HSE gives AgPb(BF4)F2 [P1, triclinic] a calculated E_g (direct) of 5.30 eV, a calculated E_g (with SOC) of 4.65 eV and a calculated SOC-corrected minimum direct gap of 4.78 eV.
r²SCAN predicts that ordered Rb0.875Na0.125Si [Pa-3, cubic] has a calculated E_g (direct) of 2.10 eV.
r²SCAN gives Cs2(H3PO4)(SeO4) [P21/c] a calculated E_g (direct) of 5.24 eV.
HSE gives AgAuO2 [I4122, tetragonal] a calculated E_g (direct) of 0.96 eV, a calculated E_g (with SOC) of 0.50 eV and a calculated SOC-corrected minimum direct gap of 0.92 eV.
HSE predicts that K2PaF6 [P-62m, hexagonal] has a calculated E_g (direct) of 3.14 eV.
HSE gives C15H14F3N3O3 [P-1, triclinic] a calculated E_g (direct) of 3.79 eV and a calculated E_g (with SOC) of 3.76 eV.
HSE gives Na2SrCdAs2 [Pmc21] a calculated E_g (direct) of 0.72 eV and a calculated E_g (with SOC) of 0.66 eV.
HSE predicts that C18H14Cl4N2O6 [P-1] has a calculated E_g (direct) of 3.10 eV and a calculated E_g (with SOC) of 3.06 eV.
r2SCAN+rVV10 gives CsLi3I4 [Pm] a calculated E_g (direct) of 4.60 eV and a calculated E_g (with SOC) of 4.36 eV.
HSE gives LiNbBr6 [R-3] a calculated E_g (direct) of 2.17 eV, a calculated E_g (with SOC) of 1.91 eV and a calculated SOC-corrected minimum direct gap of 2.00 eV.
HSE predicts that Rb2AgAsCl6 [Fm-3m, cubic] has a calculated E_g (direct) of 3.22 eV and a calculated E_g (with SOC) of 1.97 eV.
HSE predicts that KCaPS4 [P21/m] has a calculated E_g (direct) of 3.81 eV and a calculated E_g (with SOC) of 3.73 eV.
HSE gives Ti4OTe9I4 [C2/c, monoclinic] a calculated E_g (direct) of 1.33 eV, a calculated E_g (with SOC) of 1.05 eV and a calculated SOC-corrected minimum direct gap of 1.18 eV.
HSE gives YAsSe4 [P-1, triclinic] a calculated E_g (direct) of 1.39 eV and a calculated E_g (with SOC) of 1.32 eV.
HSE predicts that ThPoS [Pnma, orthorhombic] has a calculated E_g (direct) of 0.63 eV, a calculated E_g (with SOC) of 0.12 eV and a calculated SOC-corrected minimum direct gap of 0.20 eV.
HSE gives K2SeI6 [I4/m, tetragonal] a calculated E_g (direct) of 1.89 eV, a calculated E_g (with SOC) of 1.62 eV and a calculated SOC-corrected minimum direct gap of 1.71 eV.
HSE predicts that RbGeNbS5 [P-1, triclinic] has a calculated E_g (direct) of 1.54 eV and a calculated E_g (with SOC) of 1.53 eV.
HSE predicts that BaIn2P2 [R-3m, rhombohedral] has a calculated E_g (direct) of 0.70 eV and a calculated E_g (with SOC) of 0.70 eV.
HSE predicts that C14H15Br2NO [P-1, triclinic] has a calculated E_g (direct) of 4.85 eV and a calculated E_g (with SOC) of 4.77 eV.
HSE predicts that K3Ag(SCN)4 [P21/c, monoclinic] has a calculated E_g (direct) of 4.83 eV and a calculated E_g (with SOC) of 4.82 eV.
HSE gives RbLiPaBr6 [P-31c, trigonal] a calculated E_g (direct) of 3.38 eV.
HSE predicts that Tl2PaU2S6 [C2/m, monoclinic] has a calculated E_g (direct) of 1.10 eV.
r2SCAN+rVV10 gives C26H26F2O2Ti [C2, monoclinic] a calculated E_g (direct) of 2.73 eV.
HSE predicts that LiAg2(BF4)F2 [P1, triclinic] has a calculated E_g (direct) of 3.59 eV and a calculated E_g (with SOC) of 3.55 eV.
HSE gives ordered Rb0.5K0.5InI2 [P2/m, monoclinic] a calculated E_g (direct) of 3.12 eV, a calculated E_g (with SOC) of 3.02 eV and a calculated SOC-corrected minimum direct gap of 3.02 eV.
HSE predicts that Ba3Cu3Sc4O12 [I4/mcm, tetragonal] has a calculated E_g (direct) of 3.69 eV.
r²SCAN gives ScTaO4 (scandium tantalate) [C2/c, monoclinic] a calculated E_g (direct) of 4.43 eV and a calculated E_g (with SOC) of 4.26 eV.
r²SCAN predicts that AcBiCd2O6 [R3] has a calculated E_g (direct) of 1.36 eV and a calculated E_g (with SOC) of 1.23 eV.
HSE predicts that Rb4(O2)2Cl [P2/m, monoclinic] has a calculated E_g (direct) of 1.78 eV.
HSE gives PuICl [C2/m, monoclinic] a calculated E_g (direct) of 0.23 eV.
HSE predicts that Y2TiVO6 [P21/c, monoclinic] has a calculated E_g (direct) of 1.73 eV.
HSE predicts that YCo(CN)6 (yttrium hexacyanocobaltate) [P63/mmc, hexagonal] has a calculated E_g (direct) of 6.25 eV and a calculated E_g (with SOC) of 6.08 eV.